Relaxed structures from a DFT study of C on Si's site near the interface of SiO2 on 4H-SiC(11-20)

They can include metastable forms and reference structures, such as a clean host or a free molecule. Learned potentials proposed many of the starting structures, and made any amorphous part.

A periodic cell (C81H4O57Si105, charge -2), relaxed in r2SCAN:
247
Lattice="10.6618 0 0 0 10.0772 0 0.455 0.5969 26.1351" pbc="T T T"
Si 1.014 2.77 0.358
Si 2.818 0.178 0.641
C 2.83 2.05 0.604
C 6.435 9.562 0.627
Si 6.411 2.72 0.736
C 0.906 4.634 0.748
Si 4.592 5.194 0.706
Si 9.874 5.349 0.74
C 4.564 7.091 0.656
C 10.024 7.232 0.718
Si 6.349 7.688 0.677
Si 8.119 0.257 0.833
C 8.043 2.023 0.848
C 6.368 4.613 0.752
C 1.094 9.532 0.76
Si 1.163 7.687 0.883
Si 5.456 0.207 2.144
Si 0.145 0.245 2.204
C 0.162 2.117 2.155
C 5.426 2.087 2.236
Si 3.666 2.676 2.18
Si 9.032 2.706 2.174
C 3.674 4.571 2.226
C 7.267 7.138 2.233
Si 3.724 7.733 2.244
Si 9.054 7.786 2.241
C 3.688 9.628 2.21
C 9.016 4.638 2.252
Si 1.893 5.184 2.257
Si 7.252 5.24 2.269
C 9.061 9.645 2.273
C 1.983 7.059 2.364
Si 2.807 0.19 3.745
Si 1.006 2.693 3.715
C 6.366 9.646 3.721
Si 8.146 0.225 3.765
C 2.788 2.077 3.753
C 8.147 2.111 3.8
Si 6.359 2.695 3.752
C 1.018 4.58 3.802
C 6.348 4.592 3.787
Si 4.574 5.211 3.76
Si 9.912 5.226 3.78
C 4.613 7.114 3.775
C 9.925 7.124 3.788
Si 1.038 7.748 3.81
Si 6.381 7.76 3.759
C 1.038 9.638 3.762
Si 0.14 0.193 5.294
Si 5.472 0.191 5.271
C 0.134 2.082 5.305
C 5.464 2.082 5.309
Si 3.684 2.699 5.279
Si 9.02 2.71 5.314
C 3.688 4.591 5.311
C 9.021 4.601 5.326
Si 1.912 5.217 5.315
Si 7.244 5.225 5.309
C 1.925 7.117 5.342
C 7.256 7.124 5.309
Si 3.703 7.742 5.298
Si 9.03 7.751 5.309
C 3.698 9.63 5.296
C 9.023 9.638 5.314
Si 2.804 0.184 6.828
Si 8.135 0.19 6.839
C 2.799 2.078 6.835
Si 1.021 2.701 6.837
Si 6.352 2.701 6.841
Si 4.58 5.22 6.84
Si 9.912 5.227 6.847
C 4.588 7.116 6.841
Si 6.364 7.745 6.833
C 1.026 9.633 6.849
C 6.357 9.633 6.83
C 8.129 2.083 6.864
C 1.026 4.591 6.863
C 6.356 4.592 6.855
C 9.919 7.122 6.855
Si 1.033 7.745 6.858
C 5.46 2.078 8.39
C 10.791 2.081 8.399
Si 3.682 2.698 8.367
Si 9.014 2.704 8.387
C 3.692 4.588 8.388
C 9.024 4.593 8.39
Si 1.916 5.22 8.392
Si 7.248 5.222 8.383
C 1.922 7.117 8.397
C 7.253 7.118 8.378
Si 3.698 7.738 8.368
Si 9.029 7.744 8.381
C 3.688 9.627 8.377
C 9.018 9.631 8.386
Si 5.464 10.26 8.367
Si 10.795 10.264 8.382
C 2.788 2.07 9.903
C 8.12 2.078 9.929
Si 1.014 2.701 9.941
Si 6.344 2.699 9.93
C 1.031 4.589 9.94
C 6.361 4.588 9.93
Si 4.584 5.215 9.922
Si 9.917 5.222 9.916
C 4.592 7.109 9.9
C 9.924 7.117 9.921
Si 1.034 7.742 9.926
Si 6.368 7.739 9.907
C 1.015 9.634 9.932
C 6.347 9.63 9.915
Si 2.793 10.254 9.912
Si 8.126 10.259 9.915
Si 3.666 2.69 11.433
C 7.28 7.115 11.438
Si 3.705 7.722 11.428
Si 5.443 10.261 11.449
C 5.442 2.076 11.478
C 10.773 2.091 11.509
Si 9.002 2.702 11.457
C 3.696 4.572 11.465
C 9.035 4.59 11.454
Si 1.929 5.22 11.476
Si 7.255 5.218 11.46
C 1.929 7.114 11.46
Si 9.051 7.745 11.456
C 3.677 9.613 11.455
C 9.007 9.632 11.456
Si 10.782 10.268 11.472
C 2.733 2.044 12.915
C 4.647 7.044 12.902
C 8.079 2.056 12.984
Si 6.327 2.698 13.034
C 6.376 4.579 13.018
Si 4.595 5.167 13.014
Si 9.947 5.243 12.969
C 9.953 7.124 13.002
Si 6.384 7.744 12.952
Si 1.073 7.75 13.014
C 0.996 9.628 13.011
C 6.304 9.636 12.981
Si 2.762 10.24 12.989
Si 8.082 10.235 12.987
Si 1.015 2.733 13.062
C 1.079 4.631 13.051
Si 3.565 2.6 14.441
Si 8.966 2.743 14.423
Si 3.859 7.687 14.405
C 9.031 4.621 14.473
Si 7.274 5.309 14.503
C 2.074 7.21 14.534
C 7.256 7.166 14.496
Si 9.013 7.706 14.53
C 3.713 9.528 14.478
C 8.984 9.564 14.471
Si 10.695 10.218 14.518
C 5.351 2.043 14.556
C 10.709 2.04 14.584
C 3.722 4.501 14.609
Si 1.989 5.331 14.607
Si 5.443 10.226 14.571
H 8.491 9.936 15.377
H 2.866 2.076 15.629
O 4.762 7.275 15.734
O 0.952 5.051 15.829
O 9.708 6.927 15.844
O 3.055 9.482 15.807
O 6.196 9.483 15.82
O 8.412 2.352 15.929
O 5.462 2.674 15.88
O 6.422 4.992 15.861
Si 10.007 5.316 15.917
O 0.561 9.462 15.868
O 0.302 2.433 15.997
Si 4.982 4.264 16.028
Si 6.305 7.836 15.991
Si 1.786 8.4 15.975
Si 9.63 2.806 16.928
O 9.577 4.424 17.212
O 1.676 7.574 17.345
O 6.992 7.488 17.385
O 4.353 4.518 17.478
O 9.568 2.033 18.3
Si 1.754 7.751 18.959
Si 7.156 7.972 18.989
O 8.606 8.814 19.002
Si 4.601 4.231 19.057
O 5.878 9.042 19.068
O 3.33 7.991 19.21
O 6.192 4.28 19.311
O 0.645 8.879 19.32
O 3.994 2.792 19.433
O 3.719 10.374 19.626
O 1.433 6.414 19.84
Si 4.468 8.967 19.826
Si 9.328 2.11 19.895
O 3.793 5.3 19.935
Si 9.84 9.175 19.976
O 7.077 6.908 20.101
O 7.824 2.522 20.27
O 9.725 0.657 20.417
Si 3.445 1.642 20.411
O 10.309 3.221 20.546
O 1.858 1.849 20.652
Si 6.926 3.807 20.675
Si 2.505 5.673 20.827
Si 0.992 2.971 21.4
O 9.86 8.432 21.404
O 4.656 8.59 21.389
O 1.816 4.357 21.48
O 7.816 4.84 21.53
O 5.711 3.457 21.675
O 4.103 1.515 21.875
O 3.015 6.625 22.035
O 5.602 6.277 22.351
Si 4.424 7.364 22.408
Si 7.168 5.959 22.515
Si 5.203 2.341 22.716
O 8.12 7.202 22.78
Si 9.076 8.461 22.799
O 0.539 2.42 22.873
O 6.455 1.459 23.12
O 10.429 5.496 23.099
O 8.182 9.755 23.107
C 10.186 4.593 23.719
O 4.39 7.974 23.901
O 8.792 2.084 23.971
O 4.48 3.012 23.965
O 7.27 5.25 24.026
O 10.2 8.351 23.975
Si 7.635 0.87 24.058
Si 10.265 2.659 24.167
O 2.111 3.85 24.828
Si 3.66 3.645 25.185
O 6.658 0.58 25.384
Si 7.728 5.881 25.434
Si 3.977 8.386 25.391
Si 10.294 9.027 25.43
O 4.344 5.102 25.537
O 7.55 7.526 25.536
O 0.948 10.027 25.536
O 3.935 10.023 25.51
O 10.909 2.577 25.607
O 9.351 5.557 25.58
O 9.122 10.15 25.567
H 6.103 2.956 25.669
O 2.475 7.8 25.692
H 1.875 5.699 26.041

A periodic cell (C81H4O57Si105, charge -2), relaxed in r2SCAN:
247
Lattice="10.6618 0 0 0 10.0772 0 0.455 0.5969 26.1351" pbc="T T T"
Si 2.793 0.16 0.646
C 2.776 2.071 0.594
C 4.554 7.078 0.635
C 6.442 9.561 0.614
Si 6.431 2.71 0.714
C 6.338 4.601 0.724
Si 4.554 5.17 0.664
Si 9.843 5.298 0.716
C 10.021 7.188 0.725
Si 6.345 7.683 0.669
Si 8.14 0.249 0.81
C 8.079 2.022 0.844
Si 0.964 2.62 0.802
C 0.884 4.516 0.774
C 1.081 9.496 0.781
Si 1.149 7.649 0.882
Si 5.458 0.194 2.136
Si 0.12 0.164 2.249
C 5.436 2.074 2.228
Si 3.684 2.676 2.172
Si 8.984 2.692 2.221
C 3.667 4.56 2.218
C 7.251 7.119 2.234
Si 3.714 7.712 2.231
Si 9.041 7.75 2.239
C 3.681 9.621 2.206
C 0.111 2.046 2.323
C 8.999 4.614 2.262
Si 1.886 5.157 2.27
Si 7.225 5.221 2.253
C 9.038 9.614 2.286
C 1.972 7.028 2.37
C 6.353 9.629 3.723
Si 2.804 0.17 3.751
Si 8.131 0.199 3.777
C 2.789 2.063 3.752
C 8.127 2.088 3.829
Si 1.009 2.675 3.815
Si 6.344 2.681 3.761
C 1.006 4.559 3.82
C 6.336 4.577 3.787
Si 4.566 5.2 3.757
Si 9.894 5.207 3.788
C 4.602 7.103 3.771
C 9.915 7.102 3.795
Si 1.031 7.715 3.822
Si 6.372 7.743 3.759
C 1.036 9.604 3.786
Si 0.132 0.169 5.318
Si 5.464 0.176 5.276
C 5.456 2.067 5.318
Si 3.682 2.686 5.289
Si 9.007 2.694 5.338
C 3.681 4.578 5.312
C 9.012 4.584 5.337
Si 1.905 5.204 5.331
Si 7.234 5.21 5.311
C 7.247 7.11 5.312
Si 3.696 7.727 5.301
Si 9.022 7.733 5.316
C 3.69 9.616 5.302
C 9.014 9.621 5.326
C 0.123 2.06 5.357
C 1.919 7.099 5.354
Si 2.798 0.172 6.837
C 2.793 2.067 6.843
Si 4.574 5.21 6.843
C 4.582 7.105 6.843
Si 6.357 7.733 6.837
C 6.35 9.622 6.835
Si 8.128 0.177 6.852
C 8.12 2.07 6.883
Si 1.015 2.689 6.873
Si 6.345 2.69 6.851
C 1.019 4.578 6.877
C 6.349 4.581 6.859
Si 9.905 5.215 6.858
C 9.912 7.109 6.862
Si 1.027 7.73 6.869
C 1.021 9.618 6.865
C 5.454 2.07 8.399
C 10.785 2.071 8.424
Si 3.678 2.691 8.377
Si 9.008 2.696 8.405
C 3.687 4.58 8.392
C 9.018 4.585 8.399
Si 1.912 5.212 8.403
Si 7.242 5.214 8.387
C 1.918 7.108 8.405
C 7.248 7.11 8.381
Si 3.694 7.73 8.373
Si 9.024 7.735 8.389
C 3.683 9.619 8.383
C 9.013 9.623 8.396
Si 5.459 10.252 8.374
Si 10.789 10.254 8.398
C 2.784 2.066 9.912
C 8.115 2.073 9.944
Si 6.34 2.695 9.94
C 1.027 4.585 9.95
C 6.357 4.583 9.933
Si 4.581 5.211 9.926
Si 9.913 5.217 9.925
C 4.589 7.105 9.902
C 9.921 7.112 9.926
Si 1.031 7.737 9.935
Si 6.364 7.735 9.911
C 1.011 9.629 9.942
C 6.343 9.626 9.919
Si 2.789 10.25 9.919
Si 8.121 10.255 9.926
Si 1.01 2.697 9.96
Si 3.663 2.689 11.442
C 7.278 7.114 11.438
Si 3.703 7.721 11.431
C 5.439 2.076 11.486
C 10.769 2.09 11.526
Si 8.998 2.701 11.474
C 3.694 4.572 11.467
C 9.032 4.589 11.46
Si 1.927 5.219 11.483
Si 7.254 5.217 11.462
C 1.927 7.113 11.465
Si 9.049 7.744 11.462
C 3.675 9.613 11.459
C 9.004 9.631 11.464
Si 5.44 10.261 11.455
Si 10.779 10.267 11.484
C 2.73 2.047 12.923
C 4.647 7.047 12.9
C 8.079 2.059 13.003
Si 6.326 2.701 13.042
C 6.376 4.582 13.016
Si 4.595 5.17 13.014
Si 9.948 5.244 12.975
C 9.953 7.127 13.004
Si 6.383 7.748 12.952
Si 1.072 7.754 13.018
C 0.994 9.632 13.019
C 6.302 9.64 12.983
Si 2.76 10.244 12.994
Si 8.08 10.238 12.996
Si 1.013 2.737 13.079
C 1.079 4.633 13.056
Si 3.564 2.609 14.449
Si 8.966 2.748 14.449
Si 3.859 7.693 14.403
C 9.034 4.626 14.478
Si 7.283 5.316 14.496
C 2.075 7.217 14.533
C 7.258 7.173 14.488
Si 9.014 7.713 14.532
C 3.714 9.534 14.476
C 8.984 9.569 14.477
Si 10.693 10.227 14.528
C 10.709 2.047 14.606
C 5.349 2.051 14.564
C 3.723 4.51 14.604
Si 1.991 5.339 14.61
Si 5.441 10.234 14.574
H 8.491 9.937 15.385
H 2.86 2.091 15.637
O 4.764 7.28 15.727
O 6.437 4.997 15.849
O 0.954 5.058 15.829
O 9.712 6.937 15.842
O 3.056 9.492 15.802
O 6.198 9.489 15.815
O 5.456 2.69 15.884
Si 10.009 5.327 15.922
O 0.561 9.47 15.873
O 0.303 2.436 16.02
O 8.419 2.363 15.959
Si 4.99 4.287 16.017
Si 6.307 7.841 15.983
Si 1.787 8.412 15.973
Si 9.637 2.823 16.963
O 9.58 4.445 17.218
O 1.68 7.587 17.336
O 7 7.494 17.369
O 4.38 4.604 17.457
O 9.584 2.094 18.356
Si 1.762 7.756 18.95
Si 4.649 4.261 19.021
Si 7.153 8.012 18.965
O 8.622 8.818 18.965
O 5.877 9.09 19.014
O 3.345 7.972 19.198
O 4.168 2.755 19.284
O 6.224 4.326 19.321
O 0.654 8.878 19.33
O 3.7 10.365 19.546
O 1.433 6.402 19.787
Si 4.475 8.98 19.786
O 3.786 5.251 19.932
Si 9.322 2.114 19.956
Si 9.837 9.164 19.971
O 7.027 6.982 20.096
Si 3.445 1.685 20.23
O 1.866 2.012 20.25
O 7.816 2.536 20.313
O 9.706 0.638 20.419
O 10.288 3.166 20.701
Si 6.914 3.827 20.699
Si 2.498 5.685 20.796
Si 1.098 2.949 21.31
O 9.828 8.412 21.395
O 4.647 8.653 21.364
O 1.81 4.387 21.459
O 7.74 4.934 21.49
O 5.719 3.43 21.716
O 3.931 1.63 21.77
O 2.987 6.683 21.974
O 5.548 6.31 22.302
Si 4.395 7.411 22.364
Si 7.118 6.006 22.519
Si 5.089 2.303 22.669
O 1.098 2.184 22.756
O 8.024 7.285 22.8
Si 9.052 8.486 22.795
O 6.221 1.251 23.053
O 8.251 9.853 23.096
O 9.454 4.158 23.265
C 9.547 3.085 23.814
O 8.446 2.279 23.948
O 4.345 7.999 23.873
Si 7.506 0.907 23.979
O 4.419 2.93 23.991
O 7.112 5.333 24.041
O 10.174 8.329 23.971
Si 0.727 2.855 24.197
O 2.037 3.886 24.389
Si 3.521 3.646 25.108
Si 7.725 5.891 25.408
Si 3.955 8.374 25.374
Si 10.286 8.993 25.425
O 6.646 10.629 25.366
O 4.194 5.083 25.526
O 7.562 7.541 25.546
O 0.988 9.932 25.544
O 3.898 10.015 25.511
O 9.321 5.561 25.582
O 9.181 10.166 25.586
O 0.658 2.378 25.741
H 6.11 2.917 25.665
O 2.477 7.744 25.712
H 1.871 5.488 26.034

A periodic cell (C81H4O57Si105, charge +2), relaxed in HSE06:
247
Lattice="10.6618 0 0 0 10.0772 0 0.455 0.5969 26.1351" pbc="T T T"
C 8.138 2.032 0.491
C 2.836 2.109 0.597
C 6.279 4.544 0.602
Si 9.932 5.4 0.636
C 4.578 7.097 0.643
Si 2.816 0.186 0.654
Si 6.305 2.67 0.693
C 0.93 4.547 0.741
Si 4.508 5.207 0.677
C 10.07 7.258 0.748
Si 6.346 7.694 0.739
C 6.396 9.557 0.723
Si 8.11 0.136 0.825
Si 1.049 2.645 0.822
C 1.102 9.538 0.781
Si 1.198 7.694 0.918
Si 9.058 2.739 2.129
C 9.029 4.63 2.113
Si 5.439 0.17 2.224
C 5.48 2.052 2.221
Si 3.708 2.692 2.188
C 3.683 4.571 2.216
Si 7.259 5.226 2.163
C 7.287 7.106 2.216
C 3.681 9.63 2.211
Si 0.153 0.177 2.26
C 0.133 2.062 2.281
Si 1.904 5.175 2.281
Si 3.736 7.724 2.263
Si 9.067 7.761 2.256
C 9.046 9.646 2.274
C 2.002 7.04 2.378
C 2.811 2.068 3.729
C 8.146 2.095 3.679
C 6.36 4.58 3.697
Si 9.913 5.216 3.745
C 6.372 9.619 3.737
Si 2.811 0.174 3.77
Si 8.139 0.198 3.789
Si 1.03 2.688 3.813
Si 6.366 2.695 3.754
C 1.017 4.566 3.794
Si 4.584 5.211 3.758
C 4.627 7.107 3.77
C 9.931 7.109 3.774
Si 1.052 7.722 3.838
Si 6.392 7.729 3.778
C 1.042 9.612 3.778
Si 0.146 0.169 5.326
Si 5.477 0.17 5.3
C 0.14 2.059 5.321
C 5.482 2.067 5.283
Si 3.701 2.688 5.29
Si 9.031 2.695 5.278
C 3.701 4.578 5.289
C 9.024 4.58 5.267
Si 1.922 5.207 5.331
Si 7.251 5.21 5.28
C 1.936 7.1 5.346
C 7.267 7.103 5.299
Si 3.712 7.728 5.317
Si 9.036 7.73 5.32
C 3.703 9.617 5.294
C 9.028 9.624 5.303
Si 2.81 0.168 6.846
Si 8.139 0.171 6.848
C 2.809 2.062 6.82
C 8.138 2.066 6.811
Si 6.362 2.687 6.839
C 6.365 4.576 6.816
Si 4.589 5.206 6.842
Si 9.919 5.208 6.834
C 4.597 7.099 6.835
C 9.925 7.103 6.841
Si 6.37 7.725 6.846
C 6.364 9.614 6.829
Si 1.031 2.685 6.866
C 1.032 4.573 6.851
Si 1.04 7.725 6.875
C 1.034 9.614 6.851
C 5.472 2.061 8.373
C 10.799 2.061 8.396
Si 3.694 2.682 8.371
Si 9.025 2.686 8.373
C 3.701 4.57 8.373
C 9.03 4.573 8.36
Si 1.925 5.203 8.398
Si 7.256 5.204 8.373
C 1.93 7.098 8.395
C 7.26 7.098 8.371
Si 3.705 7.72 8.379
Si 9.034 7.724 8.386
C 3.696 9.609 8.374
C 9.026 9.613 8.374
Si 5.471 10.242 8.38
Si 10.802 10.245 8.396
C 2.798 2.051 9.893
C 8.13 2.058 9.905
Si 1.024 2.682 9.949
Si 6.354 2.68 9.928
C 1.038 4.569 9.931
C 6.37 4.569 9.911
Si 4.594 5.197 9.92
Si 9.925 5.202 9.908
C 4.6 7.09 9.896
C 9.931 7.096 9.911
Si 1.04 7.722 9.934
Si 6.374 7.72 9.915
C 1.023 9.614 9.928
C 6.356 9.61 9.914
Si 2.801 10.235 9.92
Si 8.132 10.24 9.916
Si 3.677 2.669 11.43
Si 9.011 2.681 11.449
C 9.042 4.569 11.438
C 7.286 7.094 11.44
Si 3.712 7.703 11.431
C 9.015 9.611 11.445
C 5.453 2.057 11.468
C 10.782 2.071 11.505
C 3.705 4.552 11.454
Si 1.938 5.2 11.474
Si 7.264 5.197 11.454
C 1.937 7.094 11.459
Si 9.057 7.725 11.455
C 3.686 9.592 11.454
Si 5.45 10.241 11.455
Si 10.791 10.248 11.473
C 2.742 2.022 12.907
C 4.654 7.023 12.902
C 8.09 2.033 12.974
Si 6.336 2.672 13.03
C 1.089 4.61 13.044
C 6.385 4.557 13.009
Si 4.604 5.146 13.003
Si 9.957 5.219 12.958
C 9.959 7.101 12.997
Si 1.079 7.732 13.013
Si 6.388 7.727 12.957
C 1.006 9.608 13.006
C 6.31 9.617 12.989
Si 2.774 10.219 12.992
Si 8.089 10.213 12.978
Si 1.024 2.712 13.062
Si 3.576 2.577 14.431
Si 8.978 2.717 14.419
Si 3.863 7.666 14.403
C 9.041 4.595 14.465
Si 7.29 5.285 14.489
C 7.265 7.145 14.511
C 2.077 7.194 14.543
Si 9.026 7.686 14.523
C 3.721 9.509 14.496
C 8.991 9.542 14.458
Si 10.697 10.206 14.501
C 5.366 2.024 14.565
C 10.721 2.024 14.59
C 3.731 4.483 14.594
Si 1.995 5.311 14.598
Si 5.455 10.203 14.585
H 8.495 9.922 15.359
H 2.879 2.063 15.627
O 4.758 7.245 15.745
O 0.963 5.037 15.825
O 9.701 6.901 15.849
O 6.205 9.44 15.846
O 3.061 9.465 15.804
O 8.434 2.327 15.935
O 5.481 2.672 15.863
O 6.438 4.993 15.856
Si 10.019 5.292 15.902
O 0.559 9.462 15.857
O 0.317 2.408 15.989
Si 5 4.257 15.987
Si 6.292 7.796 15.984
Si 1.78 8.407 15.959
Si 9.656 2.786 16.917
O 9.598 4.401 17.21
O 1.627 7.656 17.382
O 4.404 4.551 17.458
O 6.898 7.461 17.484
O 9.586 2.032 18.324
Si 7.124 8.128 18.944
Si 4.57 4.311 19.025
Si 1.675 7.81 18.973
O 8.554 8.893 18.991
O 5.812 9.033 19.184
O 3.239 8.067 19.294
O 4.047 2.86 19.441
O 0.561 8.903 19.447
O 6.13 4.443 19.462
O 3.69 10.47 19.638
Si 9.283 2.13 19.891
O 3.726 5.366 19.89
O 1.36 6.488 19.87
Si 4.359 9.051 19.875
Si 9.758 9.228 20.021
O 7.758 2.522 20.243
Si 3.339 1.759 20.345
O 7.236 7.189 20.308
O 9.628 0.68 20.507
O 1.751 1.998 20.453
O 10.177 3.256 20.627
Si 6.881 3.772 20.718
Si 2.457 5.741 20.8
Si 0.938 3.066 21.336
O 9.53 8.372 21.413
O 4.587 8.691 21.44
O 1.736 4.452 21.452
O 7.761 4.929 21.477
Si 7.15 6.387 21.679
O 5.798 3.385 21.831
O 3.843 1.697 21.88
O 3.033 6.63 22.039
O 5.691 6.46 22.312
Si 4.378 7.436 22.42
Si 5.043 2.307 22.737
O 0.672 2.492 22.854
Si 9.023 8.471 22.905
O 6.111 1.182 23.135
O 8.144 6.956 23.118
O 8.001 9.654 23.23
O 4.392 7.974 23.927
O 10.2 8.4 23.983
Si 7.262 0.712 24.124
O 4.448 2.989 24.051
O 8.261 2.089 24.292
Si 0.749 3.12 24.313
O 2.089 4.034 24.376
O 9.77 3.571 24.642
Si 8.112 6.449 24.846
Si 3.545 3.719 25.143
C 8.906 2.772 25.178
O 7.074 5.297 25.276
O 9.56 5.95 25.311
Si 3.962 8.401 25.406
O 4.183 5.167 25.511
O 7.634 7.827 25.506
Si 10.34 9.04 25.47
O 3.884 10.035 25.505
O 6.48 10.508 25.506
H 6.066 2.832 25.62
O 0.988 10.003 25.57
O 9.14 10.137 25.581
O 0.826 2.366 25.72
O 2.482 7.783 25.721
H 1.967 5.527 26.038

A periodic cell (C81H4O57Si105, charge +1, net moment 1 μB), relaxed in HSE06:
247
Lattice="10.6618 0 0 0 10.0772 0 0.455 0.5969 26.1351" pbc="T T T"
Si 2.801 0.139 0.635
C 2.747 2.063 0.561
C 4.557 7.046 0.642
Si 6.348 7.582 0.638
C 6.433 9.487 0.608
C 6.353 4.546 0.747
Si 4.564 5.162 0.701
C 10.047 7.212 0.738
Si 8.135 0.118 0.836
Si 0.947 2.644 0.778
Si 6.335 2.684 0.758
C 0.939 4.531 0.809
Si 9.934 5.336 0.811
C 1.084 9.504 0.768
C 8.019 1.957 0.924
Si 1.178 7.656 0.904
Si 5.453 0.123 2.165
C 5.433 2.013 2.238
Si 3.665 2.648 2.179
C 3.694 4.53 2.23
C 7.27 7.08 2.205
Si 3.728 7.691 2.249
C 3.68 9.597 2.197
Si 0.139 0.141 2.26
C 0.118 2.029 2.292
Si 9.033 2.7 2.286
C 9.031 4.598 2.285
Si 1.921 5.147 2.308
Si 7.252 5.193 2.293
Si 9.06 7.723 2.264
C 9.046 9.587 2.299
C 1.991 7.015 2.377
C 2.796 2.036 3.742
C 6.361 9.592 3.724
Si 2.811 0.143 3.762
Si 8.134 0.159 3.803
C 8.123 2.054 3.805
Si 1.023 2.656 3.818
Si 6.34 2.653 3.786
C 1.027 4.537 3.828
C 6.35 4.545 3.791
Si 4.581 5.176 3.781
Si 9.921 5.189 3.831
C 4.617 7.076 3.77
C 9.929 7.079 3.8
Si 1.046 7.696 3.84
Si 6.383 7.706 3.764
C 1.041 9.585 3.782
Si 0.14 0.145 5.328
Si 5.468 0.145 5.292
C 0.13 2.036 5.339
C 5.461 2.038 5.314
Si 3.687 2.663 5.299
Si 9.019 2.671 5.346
C 3.694 4.553 5.314
C 9.023 4.556 5.342
Si 7.248 5.184 5.331
C 7.259 7.081 5.302
Si 3.706 7.702 5.313
Si 9.032 7.707 5.332
C 3.696 9.591 5.295
C 9.022 9.596 5.324
Si 1.921 5.182 5.352
C 1.931 7.076 5.354
C 2.798 2.043 6.833
C 4.592 7.081 6.839
Si 6.365 7.708 6.843
C 6.357 9.596 6.83
Si 2.804 10.226 6.843
C 8.126 2.044 6.865
Si 1.023 2.667 6.876
Si 6.351 2.667 6.86
C 1.028 4.555 6.876
C 6.358 4.556 6.857
Si 4.585 5.187 6.855
Si 9.917 5.191 6.874
C 9.922 7.085 6.859
Si 1.036 7.708 6.878
C 1.028 9.596 6.858
Si 8.132 10.229 6.86
C 5.459 2.047 8.39
C 10.79 2.049 8.411
Si 3.684 2.67 8.377
Si 9.016 2.674 8.402
C 3.695 4.558 8.387
C 9.025 4.562 8.395
Si 1.921 5.191 8.41
Si 7.251 5.192 8.395
C 1.926 7.086 8.401
C 7.256 7.087 8.375
Si 3.701 7.709 8.377
Si 9.03 7.713 8.393
C 3.689 9.597 8.375
C 9.019 9.601 8.388
Si 5.463 10.23 8.378
Si 10.794 10.233 8.398
C 2.788 2.045 9.9
C 8.119 2.052 9.928
Si 6.345 2.675 9.937
C 1.032 4.564 9.943
C 6.363 4.563 9.928
Si 4.588 5.192 9.925
Si 9.921 5.197 9.925
C 4.596 7.085 9.896
C 9.928 7.091 9.92
Si 1.036 7.717 9.934
Si 6.37 7.715 9.911
C 1.017 9.609 9.932
C 6.349 9.605 9.912
Si 2.793 10.23 9.916
Si 8.125 10.235 9.921
Si 1.016 2.677 9.955
Si 3.668 2.671 11.431
C 7.284 7.096 11.435
Si 3.707 7.704 11.425
C 3.68 9.594 11.449
Si 5.443 10.243 11.447
C 5.442 2.058 11.474
C 10.772 2.072 11.511
Si 9.003 2.683 11.461
C 3.698 4.553 11.456
C 9.036 4.57 11.451
Si 1.933 5.201 11.477
Si 7.26 5.199 11.46
C 1.934 7.095 11.458
Si 9.054 7.727 11.456
C 9.009 9.613 11.45
Si 10.783 10.25 11.473
C 2.732 2.029 12.907
C 4.653 7.03 12.893
Si 6.385 7.735 12.943
C 8.08 2.041 12.983
Si 6.327 2.683 13.028
C 1.082 4.617 13.046
C 6.379 4.566 13.012
Si 4.599 5.154 12.998
Si 9.953 5.228 12.962
C 9.958 7.109 12.995
Si 1.077 7.74 13.007
C 1 9.616 13.004
C 6.305 9.625 12.976
Si 2.765 10.227 12.982
Si 8.083 10.222 12.979
Si 1.015 2.719 13.062
Si 3.566 2.594 14.426
Si 8.971 2.733 14.422
Si 3.862 7.682 14.389
C 9.036 4.612 14.466
Si 7.285 5.302 14.487
C 2.079 7.207 14.528
C 7.263 7.162 14.49
Si 9.023 7.701 14.514
C 3.715 9.524 14.475
C 8.986 9.556 14.457
Si 10.693 10.218 14.501
C 5.353 2.044 14.555
C 10.713 2.038 14.589
C 3.723 4.497 14.58
Si 1.992 5.327 14.592
Si 5.442 10.226 14.561
H 8.493 9.932 15.36
H 2.872 2.086 15.625
O 4.764 7.275 15.726
O 0.96 5.06 15.819
O 9.7 6.926 15.839
O 3.058 9.485 15.782
O 6.201 9.48 15.813
O 8.43 2.352 15.938
O 5.473 2.694 15.851
O 6.43 5.013 15.85
Si 10.017 5.32 15.897
Si 1.784 8.419 15.944
O 0.559 9.47 15.852
O 0.311 2.436 15.981
Si 4.99 4.281 15.972
Si 6.296 7.837 15.95
Si 9.653 2.826 16.912
O 9.591 4.44 17.202
O 1.661 7.644 17.348
O 4.362 4.6 17.416
O 6.942 7.544 17.418
O 9.595 2.099 18.321
Si 1.705 7.849 18.938
Si 7.151 8.214 18.881
Si 4.556 4.325 18.979
O 8.586 8.978 18.969
O 5.826 9.12 19.124
O 3.285 8.056 19.244
O 4.128 2.825 19.326
O 0.614 8.993 19.325
O 6.112 4.482 19.385
O 3.64 10.46 19.585
O 1.349 6.544 19.841
Si 4.378 9.074 19.834
Si 9.278 2.198 19.888
O 3.658 5.313 19.859
Si 9.827 9.306 19.974
O 7.199 7.182 20.118
O 7.75 2.587 20.215
Si 3.359 1.783 20.25
O 1.784 2.11 20.294
O 9.669 0.757 20.459
O 10.178 3.295 20.658
Si 6.866 3.854 20.663
Si 2.426 5.775 20.779
Si 0.977 3.08 21.282
O 7.751 5.007 21.369
O 9.75 8.515 21.379
O 4.587 8.739 21.407
O 1.696 4.506 21.459
Si 7.165 6.501 21.566
O 3.846 1.745 21.791
O 5.782 3.447 21.78
O 3.015 6.685 21.986
O 5.649 6.454 22.134
Si 4.392 7.448 22.359
Si 5.042 2.343 22.667
O 8.043 7.225 22.718
O 0.874 2.394 22.774
Si 9.025 8.504 22.805
O 6.128 1.227 23.043
O 8.171 9.843 23.15
O 9.855 3.932 23.862
O 4.393 7.931 23.897
Si 7.354 0.858 23.992
O 8.348 2.316 23.979
O 4.446 2.953 24.02
O 10.134 8.338 23.977
Si 0.737 3.202 24.148
C 8.647 3.558 24.056
O 7.737 4.448 24.298
O 2.115 4.043 24.355
Si 3.551 3.677 25.127
Si 3.96 8.346 25.382
Si 10.315 9.01 25.428
O 6.618 10.618 25.409
O 4.266 5.083 25.532
Si 7.852 5.741 25.509
O 7.494 7.348 25.459
O 3.913 9.985 25.507
O 0.506 2.626 25.632
O 0.972 9.993 25.555
O 9.178 10.175 25.571
H 6.087 2.871 25.677
O 9.434 5.572 25.678
O 2.468 7.755 25.706
H 1.918 5.526 26.073
